DFT results

crystal & symmetry & system & theory & remark & change in the rigid work of separation per S atom (from the pure crystal's) [eV] & peak traction (in rigid separation, estimated at r2SCAN's peak opening) [GPa] & relative change in the peak traction (from the pure crystal's, estimated at r2SCAN's peak opening) [%] \\
\hline
Mo & Im-3m & cleavage through a sheet of S on Mo sites in the (110) plane, 3.56 S per nm² or 1 per 4 primitive cells of the plane, neutral cell, cut between atomic planes 2.23 Å apart & PBEsol on rescaled r2SCAN geometries & not checked against measurements & -2.02 & 32.6 & -19.4 \\